Calculated properties

* GaAlNSb in R3m, rhombohedral: r²SCAN (remark: doubtful) DOS near EF (about ±0.2 eV) 0.236 states/eV per atom, Fermi velocity averaged over the Fermi surface 9.628 10⁵ m/s
* LiAgH2O2 in Pm, monoclinic: PBE+D3(BJ) enthalpy of formation -0.93 eV atom⁻¹
* ordered Mg0.75Zn0.25O in Pm-3m, cubic, +2.4% uniaxial strain along [111], other dimensions held: GW (G0W0 from PBE) computed minimum vertical band gap 5.168 eV
* Sr2PbZrO6 in P4/mmm, tetragonal: GGA-PBEsol (remark: doubtful) directionally averaged hole effective mass (harmonic mean) 0.567 m_0
* ordered Sn0.875Si0.125 in Cm, monoclinic, +1.5% biaxial strain in the (001) plane: GGA-PBEsol a 17.01 Å, unit cell dimension b 4.580 Å, length of lattice vector c 7.780 Å, volumetric mass density 5.353 g/cm³, ⟨dNN⟩ 2.732 Å, min. Si–1NN distance 2.652 Å
* Sb2Se3, 2D sheet, +2% biaxial strain in its plane: GGA-PBE strain energy per atom 2.659 meV/atom, mean normal membrane stress (tension positive) 0.518 N/m
* Sr2TiRuO6 in P4/mmm, -1.2% biaxial strain in the (100) plane: PET-OMat-S (machine-learned potential) mean atomic volume 12.1 Å3/atom
* Ga3PAs2 in P3m1, trigonal, +0.75% biaxial strain in the (0001) plane: HSE06@PBE (remark: doubtful: the k-mesh, or the interpolation on it, may be too coarse) computed minimum vertical band gap 1.194 eV